DFT results

Li3Pb in Fm-3m was studied in r2SCAN, with independent particles, where its film extinction coefficient at 193 nm equals 1.74 and its index of refraction of the film at 193 nm equals 0.61.

Rb2PtC2 in P-3m1 was studied in r2SCAN with the gap of HSE06, with independent particles, where its film extinction coefficient at 193 nm equals 0.91 and its index of refraction of the film at 193 nm equals 1.58.

Within r2SCAN+rVV10, with independent particles, Ca3Mg4Sn4 in Immm is found to have a film extinction coefficient at 193 nm of 1.96 and an index of refraction of the film at 193 nm of 0.73.

Sc7Cl12 in R-3 was studied in r2SCAN with the gap of HSE06, with independent particles, where its film extinction coefficient at 193 nm equals 0.44 and its index of refraction of the film at 193 nm equals 2.19.

Within r2SCAN, with independent particles, Co3Te8 in R-3 is found to have a film extinction coefficient at 193 nm of 1.59 and an index of refraction of the film at 193 nm of 1.75.

Within r2SCAN with the gap of HSE06, with independent particles, chalcopyrite CuAlSe2 in I-42d is found to have a film extinction coefficient at 193 nm of 1.01 and an index of refraction of the film at 193 nm of 2.91.

Within r2SCAN, with independent particles, Co7Pd in P-6m2 is found to have a film extinction coefficient at 193 nm of 1.81, an index of refraction of the film at 193 nm of 1.15 and a thickness for OD 3 at 193 nm of 62 nm.

Within r2SCAN, with independent particles, Ca3AuSn3 in C2/m is found to have a film extinction coefficient at 193 nm of 1.90, an index of refraction of the film at 193 nm of 1.15 and a thickness for OD 3 at 193 nm of 59 nm.

Within r2SCAN, with independent particles, V2Ni in P42/mnm is found to have a film extinction coefficient at 193 nm of 2.48, an index of refraction of the film at 193 nm of 0.96 and a thickness for OD 3 at 193 nm of 45 nm.

BaZn3Al2 in Cmcm was studied in r2SCAN, with independent particles, where its film extinction coefficient at 193 nm equals 1.88, its index of refraction of the film at 193 nm equals 0.48 and its thickness for OD 3 at 193 nm equals 63 nm.

Within r2SCAN+rVV10 with the gap of HSE06, with independent particles, chalcopyrite AgGaSe2 in I-42d is found to have a film extinction coefficient at 193 nm of 1.62 and an index of refraction of the film at 193 nm of 2.42.

RhCd2Pb in Fm-3m was studied in r2SCAN, with independent particles, where its film extinction coefficient at 193 nm equals 2.02 and its index of refraction of the film at 193 nm equals 0.66.

Bi-I was studied in r2SCAN+rVV10, with independent particles, where its film extinction coefficient at 193 nm equals 1.37 and its index of refraction of the film at 193 nm equals 0.97.

Within r2SCAN, with independent particles, CaF2-type PtGa2 is found to have a film extinction coefficient at 193 nm of 1.56 and an index of refraction of the film at 193 nm of 1.59.

Within r2SCAN, with independent particles, FeCo5Al4 in P4/mmm is found to have a film extinction coefficient at 193 nm of 1.95, an index of refraction of the film at 193 nm of 2.25 and a thickness for OD 3 at 193 nm of 53 nm.

Within r2SCAN, with independent particles, ScCu6Si2 in P-3m1 is found to have a film extinction coefficient at 193 nm of 1.89 and an index of refraction of the film at 193 nm of 1.52.